Computed values

Q: What does r2SCAN meta-GGA give for tetragonal intermetallic Zr7TiCo2Ag6 (No. 107) (remark: doubtful)?
A: The density is 8.095 g/cm³, the mean distance to the nearest neighbour is 2.860 Å, the lattice constant a is 4.316 Å, the lattice constant c is 31.96 Å, the mean distance from Ti to its 12 nearest neighbours is 2.893 Å and the mean distance from Zr to its 12 nearest neighbours is 2.995 Å.

Task: estimate the r²SCAN+D3(BJ) result for Pt5PdTe6S6 (Cm).
Answer: density 8.593 g/cm³, mean distance to the nearest neighbour 2.525 Å, lattice constant a 6.546 Å, lattice constant b 11.34 Å, lattice constant c 10.84 Å and β of the conventional cell 101.6 °